DFT results

compound; space group; system; theory; valence band maximum below the vacuum level [eV]
BaAg2SnSe4 (001) surface; I222; 12.9 Å thick film; PBE; 4.83